DFT results

Formula, Space group, Case, Method, Remark, Result
SiC, P63mc, "recoiling C atom, 4H polytype, on one of the polytype's inequivalent sites, bonded to 4 Si, 192-atom cell at 0 K, kicked along [-1 0.52 0.48 0.73], 45° from pointing at a bonded neighbour, on a line that passes 0.9 Å from the Si atom 4.3 Å ahead, one trajectory after a recoil of 27.1 eV", r²SCAN molecular dynamics, -, instantaneous KE of the primary recoil (t = 2.16 fs) 24.80 eV; instantaneous KE of the primary recoil (t = 3.24 fs) 22.32 eV; instantaneous KE of the primary recoil (t = 4.94 fs) 18.58 eV; instantaneous KE of the primary recoil (t = 7.43 fs) 16.37 eV; instantaneous KE of the primary recoil (t = 10.85 fs) 13.23 eV; instantaneous KE of the primary recoil (t = 16.37 fs) 6.79 eV
SiO2, -, "recoiling Si atom, α-quartz structure, bonded to 4 O, 180-atom cell at 0 K, kicked about 3° off [11-20], 56° from pointing at a bonded neighbour, on a line that passes 0.3 Å from the Si atom 4.9 Å ahead, one trajectory after a recoil of 35.7 eV", r²SCAN molecular dynamics, -, instantaneous KE of the primary recoil (t = 3.59 fs) 31.05 eV; instantaneous KE of the primary recoil (t = 5.06 fs) 28.59 eV; instantaneous KE of the primary recoil (t = 7.37 fs) 25.97 eV; instantaneous KE of the primary recoil (t = 11.52 fs) 22.11 eV; instantaneous KE of the primary recoil (t = 16.96 fs) 16.35 eV; instantaneous KE of the primary recoil (t = 24.45 fs) 9.89 eV
gallium mononitride, "P6_3mc, #186", "struck N lattice atom, WZ, PKA coordinated by 4 Ga, 192 atoms, 0 K, recoil ≈3° off a bond axis and toward that neighbor, 3° to a PKA→bonded neighbor vector, 71° to c, impact parameter b = 0.1 Å for Ga 1.9 Å downrange, single run, E_PKA = 29.7 eV", r²SCAN molecular dynamics, -, instantaneous KE of the primary recoil (t = 2.78 fs) 23.32 eV; instantaneous KE of the primary recoil (t = 3.92 fs) 14.03 eV; instantaneous KE of the primary recoil (t = 5.14 fs) 2.95 eV; instantaneous KE of the primary recoil (t = 8.18 fs) 9.74 eV; instantaneous KE of the primary recoil (t = 11.39 fs) 15.64 eV; instantaneous KE of the primary recoil (t = 17.54 fs) 13.47 eV
gallium monophosphide, "F-43m, #216", "struck Ga lattice atom, PKA coordinated by 4 P, 144-atom supercell, 0 K, recoil direction [-1 -0.72 0.65], 11° from the direction to a bonded neighbor, impact parameter 0.5 Å with the P atom 2.3 Å ahead, single trajectory, PKA energy 17.2 eV", r²SCAN molecular dynamics, -, instantaneous KE of the primary recoil (t = 6.24 fs) 15.63 eV; instantaneous KE of the primary recoil (t = 7.96 fs) 14.40 eV; instantaneous KE of the primary recoil (t = 11.64 fs) 10.47 eV; instantaneous KE of the primary recoil (t = 18.08 fs) 4.22 eV; instantaneous KE of the primary recoil (t = 25.59 fs) 2.25 eV; instantaneous KE of the primary recoil (t = 39.18 fs) 1.57 eV
GaSb, F-43m, "recoiling Ga atom, bonded to 4 Sb, 144-atom cell at 0 K, kicked about 3° off [111], 3° from pointing at a bonded neighbour, on a line that passes 0.1 Å from the Sb atom 2.6 Å ahead, one trajectory after a recoil of 14.3 eV", r²SCAN molecular dynamics, the pseudopotentials are a few % off in the closest collision, instantaneous KE of the primary recoil (t = 6.61 fs) 13.26 eV; instantaneous KE of the primary recoil (t = 8.47 fs) 12.41 eV; instantaneous KE of the primary recoil (t = 12.41 fs) 9.41 eV; instantaneous KE of the primary recoil (t = 17.16 fs) 4.17 eV; instantaneous KE of the primary recoil (t = 26.77 fs) 0.30 eV; instantaneous KE of the primary recoil (t = 38.44 fs) 1.94 eV
tungsten(IV) sulfide, -, "struck S lattice atom, 2H polytype, coordinated by 3 W, 150-atom supercell, T = 0 K, r2SCAN+rVV10 lattice parameters, recoil direction about 3° from [000-1] and 128° from the direction to a bonded neighbor, impact parameter 0.2 Å with the W atom 4.7 Å ahead, single trajectory at a recoil energy of 9.09 eV", r²SCAN molecular dynamics, -, instantaneous KE of the primary recoil (t = 42.52 fs) 0.42 eV; instantaneous KE of the primary recoil (t = 58.44 fs) 0.14 eV; instantaneous KE of the primary recoil (t = 90.29 fs) 0.46 eV; instantaneous KE of the primary recoil (t = 132.76 fs) 0.03 eV; instantaneous KE of the primary recoil (t = 196.1 fs) 0.10 eV; instantaneous KE of the primary recoil (t = 296.95 fs) 0.49 eV
InGaAs2, -, "recoiling As atom, CuAu-ordered zinc blende structure, bonded to 2 Ga and 2 In, 144-atom cell at 0 K, kicked along [1 -0.15 -0.7], 42° from pointing at a bonded neighbour, on a line that passes 1.1 Å from the As atom 4.2 Å ahead, one trajectory after a recoil of 15.7 eV", r²SCAN molecular dynamics, -, instantaneous KE of the primary recoil (t = 676.29 fs) 0.14 eV; instantaneous KE of the primary recoil (t = 1013.79 fs) 0.22 eV
boron nitride, "F-43m, #216", "struck B lattice atom, E_recoil = 74 eV, single run, T = 0 K, N = 184 atoms, CN = 4 (N), PKA direction [0.34 0.92 -1], 49° off the PKA→N bond vector, impact parameter b = 0.6 Å to B 2.5 Å ahead", r²SCAN molecular dynamics, -, instantaneous KE of the primary recoil (t = 2.17 fs) 67.30 eV; instantaneous KE of the primary recoil (t = 3.13 fs) 63.20 eV; instantaneous KE of the primary recoil (t = 4.45 fs) 55.56 eV; instantaneous KE of the primary recoil (t = 6.97 fs) 37.17 eV; instantaneous KE of the primary recoil (t = 10 fs) 34.94 eV; instantaneous KE of the primary recoil (t = 15.13 fs) 1.96 eV